1. Au3 Cu1 Ir4 Ni2 Pt6 in P1, triclinic: hybrid DFT (HSE06) calculated band gap 0.00 eV
2. C2 Hg1 N2 Se2 in C2/m, monoclinic, on the lattice of C2HgN2S2: r2SCAN+D4 calculated band gap 2.10 eV